With HSE06 (partly with r2SCAN force constants) + T-matrix and Boltzmann transport, we obtain for Cr on Zn's site in wurtzite ZnO in P63mc (charge +1, 3 unpaired electrons, no free-carrier scattering, 1e20 defects/cm³) (remark: the same calculation in r2SCAN missed its lab check on dopants that give free carriers; the defect's scattering is probably a little low; leaves out scattering by the defect's spin or reorientation) a lattice thermal conductivity at 300 K (perpendicular to c) of 36.5 W/(m K) and a lattice thermal conductivity at 300 K (along c) of 40.2 W/(m K). With r2SCAN+rVV10//rev-vdW-DF2, we obtain for HCHO adsorbate on Al/Cu-terminated θ-phase CuAl2(101) (remark: the same calculation in rev-vdW-DF2 missed its lab check) an adsorption energy (negative if bound) of -1.81 eV and a formation energy (against CH4(g), H2O(g) and H2(g)) of 0.80 eV. Calculations on SiH3CH3 adsorbed on silicon-terminated NiSi2(111) after deposition of 15.6 at./nm² of silicon (1.15 nm² cell) with optB88-vdW//rev-vdW-DF2 (remark: the same calculation in rev-vdW-DF2 missed its lab check on clean surfaces) yield an adsorption energy (negative if bound) of -0.30 eV and a change in adsorption energy from the clean surface (positive if weaker) of 0.04 eV. Calculations on the removal of one surface atom as HfBr4(g) on (-111) surface of monoclinic HfO2, bare at first, then loaded with 5.3 HBr per nm² (1.31 nm² cell) with HSE06//r2SCAN+rVV10 (remark: not checked against measurements; a rebuilt layer, which a real surface needn't reach; an upper bound) yield a removal energy (at the easiest site found, with any ligands taken from the surface) of 4.78 eV. Calculations on the reaction WBr5(g) + 5/2 chd(g) → W(s) + 5/2 C6H6(g) + 5 HBr(g) (chd: 1,3-cyclohexadiene) with CCSD(T) with measured sublimation enthalpies yield a reaction enthalpy at 298 K of -0.35 eV. Calculations on a surface O atom (bonded to 2 Ga, and to Zr of the adsorbate; 1.7 Å below the adsorbate-free surface's top heavy atom) beside the adsorbed product of the step O-H* + ZrCl4 → O-ZrCl3* + HCl on OH-terminated β-Ga2O3(010) with 5.8 terminal and 5.8 bridging hydroxyls per nm² (coverage 0.73 per nm²) with r2SCAN ΔSCF on r2SCAN+rVV10 geometries (remark: its lab check passed, but had no case like this; the product may have lower forms) yield a core-level O 1s binding energy (from the vacuum level of the adsorbate-free surface, calibrated to one measured line) of 535.82 eV, a core-level O 1s binding-energy shift (relative to the substrate's own line) of 0.08 eV, an initial-state part of the O 1s shift (relative to the substrate's own line) of 0.17 eV and a final-state (screening) part of the O 1s shift (relative to the substrate's own line) of -0.09 eV. Calculations on the recoil ejection of SiF from the surface of F-modified (100) Si (2×1 reconstruction, starting termination of one Cl per dimer atom, 0.8 F-for-Cl substitutions per nm²) (kick along the outward normal to the group SiF as a whole, which has 3 Si-Si bonds to the surface and whose Si lies 1.95 Å below the highest atom, 1.18 nm² cell at 0 K) with r2SCAN molecular dynamics (remark: this method missed its lab check on differences between elements' cohesive energies; the threshold for a recoil of one of its atoms alone could be quite different) yield a threshold recoil energy of 7.97 eV and a ratio of the threshold recoil energy to the frozen-atom removal energy of 1.28. With HSE06, we obtain for interstitial O near the interface of orthorhombic Hf0.5Zr0.5O2(100) on amorphous SiO2 (1.6 Å into the orthorhombic Hf0.5Zr0.5O2 from interface 2, bonded to 2 Hf + 1 O + 1 Zr at charge +2, bonded to 1 Hf + 2 Zr at charge -2) (remark: one site in one model; this method missed its lab check) an isotropic O-17 hyperfine coupling of the atom with the most spin (charge state +1) of -61.1 MHz. With HISS + one-dimensional multiphonon theory with HSE06 coupling, we obtain for Zn on Al's site next to a vacancy of N in wurtzite AlN in P63mc (net spin 1 μB at charge -1 and 0 μB at charge -2) (remark: such values missed their lab check badly, and real capture can be far faster) a direct multiphonon capture cross-section at 300 K (electron capture at charge -1) of 3.3e-18 cm². Calculations on a Ga atom (bonded to 4 O; 3.30 Å from the defect) at an O vacancy holding one H (charge -1; as H on metal; the missing O was bonded to 2 In, 1 Ga and 1 Zn; nearest metals In at 1.8 Å, Zn at 1.9 Å, Ga at 2.3 Å, In at 2.6 Å and Zn at 3.0 Å) in amorphous InGaZnO4 with r2SCAN (remark: such values missed their lab check; a learned potential made the glass; it may ionize in a larger cell; metals trap two of the electrons, and in HSE06 such forms are almost never as stable as charge +1; the sign means little, as η is near 1) yield a quadrupole coupling C_Q of ⁷¹Ga of -21.5 MHz and a field-gradient asymmetry η of 0.98. Calculations on the band of the Si-C stretch of CH3 bonded to Si (one mode per cell) at the reacting site before the step F* + SiMe3* → SiMe3F (earlier: SiMe3F dissociates at its bond to F) on bare Mo(110) (1.1 nm² cell) with r2SCAN+rVV10 (remark: not checked against measurements) yield an infrared intensity (per cell, field normal to the surface) of 2.4 km/mol. With binary-encounter-Bethe (BEB) theory on Hartree-Fock orbitals with an ωB97M-V threshold, we obtain for gaseous Te(NEt2)(OH) (name: (diethylamido)(hydroxo)tellurium) (remark: not checked against measurements) an electron energy at the peak of the ionization cross section of 74 eV. With r2SCAN on HSE06 geometries, we obtain for Mg on Al's site next to interstitial H in theta-Al2O3 in C2/m (charge -1, spin 1/2, on the Al site with 6 O at a mean 1.93 Å, about C1 symmetry, nucleus: O with 1 H at 1.43 Å, 2 Al at 1.75 to 1.87 Å and 1 Mg at 2.06 Å, 1.43 Å from the atom with the most spin) (remark: this charge is never the stable one; in a test radical the isotropic part was over 25% off the all-electron value) an isotropic ¹⁷O hyperfine coupling a of -181 MHz and an axial ¹⁷O hyperfine coupling b (A∥ = a + 2b) of -35.3 MHz. With r2SCAN, we obtain for near-interface H interstitial in GeO2/Ge(110) (0.9 Å into the amorphous GeO2 from interface 2, bonded to 1 O at charge +1, bonded to 1 O at charge -1) (remark: one site in one model; shallow levels aren't counted) a stable charge across the gap of Ge of 1 e. With r2SCAN on r2SCAN+rVV10 geometries, we obtain for a C atom (in a molecule with no bond to the surface; bonded to 2 H, O and C) of intact adsorbed BuOH on β-Si3N4(0001) (6.0 NH2/nm², 6.0 NH/nm²) (coverage 0.67 per nm²) a Bader charge of C (ground state) of 0.57 e, a Bader charge of C (with the core hole, counting its charge) of -0.55 e and an adsorbate's gain of Bader electrons with the core hole (which overstates the charge transfer) of 0.09. Calculations on the Co impurity on the (0001) surface of Ru in P63/mmc (unreconstructed, with the A step (close-packed, with a square microfacet), on the vicinal (01-19) surface with terraces 10.5 Å wide on average, between A and B steps in turn, one Co per 8.1 Å of step, with Co as an adatom on the terrace, in an hcp hollow) with LDA on rescaled PBEsol geometries yield a magnetic moment of Co of 1.3 μB. Calculations on the C-P pair (CN–PSi) in Si2N2O in Cmc21 (charge +1, spin 1/2, about C1 symmetry, nucleus: Si with 1 O at 1.62 Å, 2 N at 1.71 to 1.72 Å and 1 C at 1.83 Å, 1.83 Å from the atom with the most spin, mean of 2 alike) with r2SCAN on HSE06 geometries (remark: the isotropic part lacks core polarization) yield an isotropic ²⁹Si hyperfine coupling a of 34.4 MHz and an axial ²⁹Si hyperfine coupling b (A∥ = a + 2b) of 0.97 MHz. With PBEsol on HSE06 geometries, we obtain for Cl on O's site next to F on O's site in monoclinic ZrO2 in P21/c (charge -1, spin 1/2, on the O site with 3 Zr at a mean 2.09 Å and the O site with 3 Zr at a mean 2.09 Å, about C1 symmetry, nucleus: O with 4 Zr at 2.10 to 2.29 Å, 2.1 Å from the atom with the most spin) (remark: this charge is never the stable one) an isotropic ¹⁷O hyperfine coupling a of 1.39 MHz, an axial ¹⁷O hyperfine coupling b (A∥ = a + 2b) of -5.35 MHz, a quadrupole coupling eQVzz/h of ¹⁷O of 0.39 MHz and a net spin on the atom (in its Voronoi cell) of 0.061 electrons. With PBE0-D3(BJ)/SMD//B3LYP-D4 with 12 explicit outer waters, we obtain for the dissociation step [Cr(SO4)(H2O)5]⁺ = [Cr(SO4)(OH)(H2O)4] + H⁺ (aqueous) (ligand, in any protonation state: sulfate) (remark: the same calculation in ωB97M-V/SMD missed its lab check; the method's mean absolute error on like measurements is 2.2 log units; a structure keeps a stray imaginary mode) a pKa at 25 °C of 5.5. With DD-RSH-CAM, we obtain for the Au interstitial (Au_i) in MgZn7Se8 in F-43m (an ordered alloy) a distance from the Au atom to its nearest neighbour, Se (charge +1) of 2.41 Å, a distance from the Au atom to its nearest neighbour, Zn (charge 0) of 2.53 Å and a distance from the Au atom to its nearest neighbour, Zn (charge -1) of 2.46 Å. Calculations on S at a vacancy trap on the Ti sublattice of TiC in Fm-3m (S next to 5 Ti and 6 C, host C displaced off the lattice sites, including the vacancy's formation, S taken from S2 gas, removed Ti referred to the pure element) with PBEsol on rescaled r2SCAN geometries (remark: not checked against measurements) yield a solution energy (without zero-point energy) of 4.39 eV and a solution energy (with zero-point energy from r2SCAN) of 4.45 eV. Calculations on a Zn atom (bonded to 3 O and 1 H; to 4 O without the defect; 1.68 Å from the defect) at interstitial H (charge -1; as H on metal; nearest metals Ga at 1.7 Å, Zn at 1.7 Å, Ga at 2.6 Å, Zn at 2.9 Å and Zn at 3.3 Å) in a-Ga-Zn-O (cation ratio Ga:Zn = 1:2) with HSE06 on r2SCAN geometries (remark: such values missed their lab check; a learned potential made the glass; usually not the lowest form at this charge) yield a quadrupole coupling C_Q of ⁶⁷Zn of -19.3 MHz. Calculations on the Mg-Ti pair (MgSi–TiSi) in 4H-SiC (on the hexagonal site of Si and the quasi-cubic site of Si, net spin 3 μB at charge +1 and 2 μB at charge 0) with HISS (remark: the spin is unsure; the pair isn't bound at some charges; such values missed their lab check) yield an emission width at 0 K (electron capture at charge +1) of 0.30 eV. Calculations on Co on Mo's site beside O on S's site in free-standing monolayer 2H-MoS2 with HSE06 (remark: such sites, shapes and spins missed their lab check) yield a distance from the O atom to its nearest neighbour, Mo (charge -1) of 1.96 Å, a Bader charge of the O atom (charge -1) of -1.07 e, a net spin moment (charge -2) of 5 μB, a distance from the Co atom to its nearest neighbour, O (charge -2) of 2.13 Å, a Bader charge of the Co atom (charge -2) of 1.04 e and a distance from the O atom to its nearest neighbour, Mo (charge -2) of 1.99 Å.